Computed values

m-ZrO2, point defect N_i, total magnetic moment 1 μB for q = 0 and 0 μB for q = -1, metastable configuration at q = 0 / r²SCAN (remark: one charge is never the lowest (negative U); the host also self-traps holes; from an extrapolated curve; such barriers missed their lab check, and real ones can be far lower) / hole capture barrier E_b (classical, CCD, initial charge state q = -1) 0.06 eV
F diffusion along the Σ11 (113)[1-10] symmetric tilt grain boundary in fcc Rh / r²SCAN (remark: this method missed its lab check) / Q = E_f + E_m along [1-10] (E_f = 0 if no defect must form) 1.52 eV / Q = E_f + E_m along [33-2] (E_f = 0 if no defect must form) 2.15 eV / activation energy difference relative to bulk diffusion, along the easiest direction -0.94 eV / lowest grain-boundary diffusion activation energy relative to bulk, including the segregation energy -1.75 eV
gas-phase dissociative ionization e⁻ + NbF4(NHMe) → NbF4 + NHMe⁺ (rearranged) + 2 e⁻ / CCSD(T)//ωB97X-D3(BJ) (remark: not checked against measurements) / thermochemical threshold E_th(0 K) 9.38 eV
ordered Mg0.75Cd0.25Te (#215), point defect Fe_Cd, chemically ordered alloy / DD-RSH-CAM (remark: this method missed its lab check on levels) / emission bandwidth at 300 K for electron capture by a center of charge +1 0.30 eV
C_i near the SiO2/4H-SiC(0001) and (000-1) interfaces (structure model 3), 1.5 Å into the 4H-SiC from interface 1, the Si face, (0001), of 4H-SiC against SiO2, bonded to 2 C + 1 Si at charge +2, bonded to 1 C + 3 Si at charge -2 / HISS (remark: one site in one model; the defect moves or rebonds away from this site; its depth differs with its charge; the same calculation in HSE06 missed its lab check) / effective correlation energy U for defect charge q = +1 1.00 eV / effective correlation energy U for defect charge q = 0 1.45 eV
amorphous indium gallium zinc oxide with an atomic ratio of In:Ga:Zn = 2:1:3, O atom (bonded to 4 Zn; 2.80 Å from the defect) at an O vacancy (charge 0; the missing O was bonded to 1 In and 2 Zn; nearest metals Zn at 1.2 Å, In at 1.8 Å, Zn at 2.5 Å, Zn at 3.3 Å and Zn at 3.3 Å) / r²SCAN (remark: such values missed their lab check; a learned potential made the glass) / ¹⁷O NMR quadrupolar coupling parameter C_Q 1.44 MHz / electric field gradient asymmetry parameter 0.19
gaseous SiF2(OtBu), name: (tert-butoxo)difluorosilicon / G0W0@ωB97X-D3(BJ)//ωB97X-D3(BJ) (remark: not checked against measurements) / binding energy of occupied level 13 counted down from the HOMO, degenerate levels counted once 16.0 eV / binding energy of occupied level 14 counted down from the HOMO, degenerate levels counted once 16.2 eV / binding energy of occupied level 15 counted down from the HOMO, degenerate levels counted once 16.3 eV / binding energy of occupied level 16 counted down from the HOMO, degenerate levels counted once 16.4 eV / binding energy of occupied level 17 counted down from the HOMO, degenerate levels counted once 16.6 eV / binding energy of occupied level 18 counted down from the HOMO, degenerate levels counted once 17.1 eV
wurtzite GaN (P63mc), Li on Ga's site next to Mg on Ga's site, charge -1, C1 but nearly Cs symmetry, local vibrational mode: the 3rd highest of 5, mostly of atoms other than the defect's Li, in a phonon gap / r²SCAN (remark: its lab check passed, but had no case like this; a nearby empty level may soften the modes too much) / isotope shift Δω of the harmonic mode frequency for the ⁶Li defect relative to the ⁷Li defect 2.5 cm^-1 / Δω_harm (¹⁴N → ¹⁵N at an N site 2.17 Å from the defect Li) -6.7 cm^-1
reaction Ru(acac)3* → Ru(CH3C(O)CHC(CH2)O)(acac)2* + H* on Ru(10-15) precovered with 4.1 CH3 per nm², 1.69 nm² cell, acac: acetylacetonate / RPBE//rev-vdW-DF2 / ΔE_a,app (covered − clean), with gas-phase reference states 3.79 eV
amorphous In-Ga-Zn oxide (In:Ga:Zn = 1:4:1), Zn atom (bonded to 4 O; 2.38 Å from the defect) at interstitial H (charge +1; as a hydroxyl; nearest metals Zn at 2.4 Å, Ga at 2.5 Å, Ga at 2.5 Å, In at 2.7 Å and In at 2.8 Å) / LAK on r²SCAN geometries (remark: such values missed their lab check; a learned potential made the glass) / ⁶⁷Zn NQCC (C_Q) -15.2 MHz
InP, point defect In_P, charge +3, spin 1/2, about Cs symmetry, nucleus: In with 3 P at 2.49 to 2.56 Å and 1 In at 2.87 Å, 2.87 Å from the atom with the most spin, mean of 2 alike / HSE06 (remark: this charge is never the stable one; the isotropic part lacks core polarization) / isotropic part of the ¹¹⁵In hyperfine interaction 168 MHz / ¹¹⁵In dipolar hyperfine coupling T (A∥ = A_iso + 2T) 68.8 MHz
TiSi (Pnma) / PBEsol on r²SCAN geometries / formation energy from the elements -0.85 eV/atom; vs experimental value: TiSi (orthorhombic, Pnma): formation enthalpy -39.2 kcal/mol
a-Ga-Zn-O (cation ratio Ga:Zn = 5:1), Ga atom (neighbours O at 1.85, 1.88 and 1.90 Å; nearest metal Ga at 3.07 Å; 5.88 Å from the defect) with the most spin in its sphere at an O vacancy (charge +1; the missing O was bonded to 4 Ga; nearest metals Ga at 1.8 Å, Ga at 2.0 Å, Ga at 2.2 Å, Ga at 2.4 Å and Ga at 3.0 Å) / r²SCAN (remark: not checked against measurements; a learned potential made the glass; this method's Ga and In couplings were 30 to 70% too small in two measured radicals; the isotropic part lacks core polarization; this form is never the stable one in HSE06) / isotropic hyperfine parameter for ⁶⁹Ga 3165 MHz / ⁶⁹Ga principal hyperfine coupling (smallest in magnitude) 3094 MHz / intermediate-magnitude principal value of the ⁶⁹Ga hyperfine tensor 3095 MHz / largest-magnitude principal value of the ⁶⁹Ga hyperfine tensor 3307 MHz
transition state in the aqueous cleavage of the Si-O bond of Si(CH3)2-O in the ring Si(CH3)2O(SiH2O) (a cluster model of a low-k organosilicate) by OH⁻, 3 further explicit waters, etchant at 1 mol/L, direct path with no adduct; at this point: Si-O forms, Si-O breaks and H transfer / B3LYP-D4/C-PCM / length of the Si–O bond to the leaving group 1.731 Å / absolute value of the imaginary frequency 63 cm^-1 / incipient Si–O bond length 2.957 Å / angle between the incoming and leaving groups at the reaction center 161 deg
amorphous indium gallium zinc oxide with an atomic ratio of In:Ga:Zn = 2:3:1, O vacancy with one H 6.0 Å away (charge 0; as H on metal; the missing O was bonded to 1 In and 2 Ga; the metals nearest to the vacant site are In at 2.0 Å, Zn at 2.2 Å, Ga at 2.5 Å, Ga at 3.0 Å and In at 3.1 Å) / r²SCAN (remark: not checked against measurements; a learned potential made the glass; this form is never the stable one in HSE06) / root-mean-square width of the entire electron spin resonance spectrum arising from indium, gallium and hydrogen hyperfine interactions 443.4 mT / rms width of the whole ESR spectrum from In, Ga and H hyperfine coupling with the dominant nucleus omitted 27.0 mT / PR_spin (fraction of cell, ≈170 atoms) 0.041
HI* dissociation step to H* + I* on IrAl(110), Al/Ir termination, 4.9 I per nm² precoverage, in-plane cell area 1.02 nm² / rev-vdW-DF2 (remark: this method missed its lab check on clean surfaces' barriers) / activation energy from the adsorbed reactant 0.14 eV / reverse activation barrier from the separately adsorbed products 1.14 eV
alpha-Al2O3 (#167), Ga_Al-F_O pair, charge 0, spin 1/2, about C1 symmetry, nucleus: Al with 6 O at 1.82 to 1.99 Å, 3.62 Å from the atom with the most spin / r²SCAN on HSE06 geometries (remark: this charge is never the stable one) / ²⁷Al C_Q -3.73 MHz / net spin within the atom's Voronoi cell 0.003 electrons
2-atom Ti nanocluster on the clean (10-10) face of wurtzite-type ZnO, minimum-energy geometry found, adsorbate–surface reaction allowed / r²SCAN+rVV10 (remark: may include a change of the surface itself; an atom lies within the surface; it reacts with the surface, and a lower structure may well be missing) / closest Ti···Ti contact within the cluster 3.28 Å / Hirshfeld-partitioned net spin moment on the supported cluster 0.0 μB
layer of adsorbed NH3 on Al-terminated D0₂₃-ZrAl3(110), in-plane cell area 1.47 nm² / harmonic free energies on rev-vdW-DF2 (remark: not checked against measurements; rough, and ignores reactions) / steady coverage at thermodynamic equilibrium under 10 Pa NH3 at 200 °C 0.0 per nm² / steady coverage at thermodynamic equilibrium under 10 Pa NH3 at 300 °C 0.0 per nm² / steady coverage at thermodynamic equilibrium under 10 Pa NH3 at 400 °C 0.0 per nm²
V_N–2F complex near the Si2N2O/Si(001) interface, located in Si, interface 1 at a distance of 0.2 Å / HSE06 (remark: one site in one model; this method missed its lab check) / isotropic Si-29 hyperfine coupling constant of the atom with the largest spin density, charge state 0 -353.6 MHz
amorphous indium gallium zinc oxide with an atomic ratio of In:Ga:Zn = 3:1:2, O atom (bonded to 2 In, 1 Ga and 1 Zn; 3.04 Å from the defect) at an O vacancy holding two H (charge 0; as two H on metals; the missing O was bonded to 4 In; nearest metals In at 2.1 Å, In at 2.2 Å, In at 2.5 Å, In at 2.5 Å and Ga at 3.6 Å) / HSE06 on r²SCAN geometries (remark: such values missed their lab check; a learned potential made the glass) / ¹⁷O NMR quadrupolar coupling parameter C_Q 4.16 MHz
3C-SiC(001)-2×1 with H on all other surface sites, reaction SiCl2(g) + CH3* → CH2(SiHCl2)* (insertion in a surface bond) at a surface Si atom, neighbouring Si site occupied by H, cell area 1.52 nm² / transition-state theory on r²SCAN+rVV10 (remark: not checked against measurements) / log rate (base 10, s⁻¹ per free site) with the gas at 1 Torr as the initial state, at 1100 °C -3.3 / log rate (base 10, s⁻¹ per free site) with the gas at 1 Torr as the initial state, at 1350 °C -2.4 / log rate (base 10, s⁻¹ per free site) with the gas at 1 Torr as the initial state, at 1600 °C -1.7 / log₁₀ of the first-order rate constant for reaction from the adsorbed state, in s⁻¹, at 1100 °C 6.2
reactant complex (RC) for the ligand-exchange reaction SiH2ClCH3 + AlH3 → SiH3Cl + AlH2(CH3) in the gas phase, total electron spin 0 / r²SCAN-D4//ωB97X-D3(BJ) (remark: not checked against measurements) / ΔH_298 with respect to the isolated reactants -40.9 kJ mol⁻¹
fluorinated monoclinic HfO2(001), with 7.6 bridging F per nm², F atom (bonded to C; one of 3 alike) of intact adsorbed CF4, coverage 0.95 per nm² / r²SCAN ΔSCF on r²SCAN+rVV10 geometries (remark: not checked against measurements; one of several forms of this termination; the surface is metastable, as it has a lower form) / F 1s BE shift (reference: F attached to C in CF4 vapor) -0.26 eV / initial-state term of ΔE_B(F 1s) relative to F attached to C in CF4 gas 0.80 eV / screening contribution to the F 1s binding energy shift with respect to F bound to C in gaseous CF4 -1.06 eV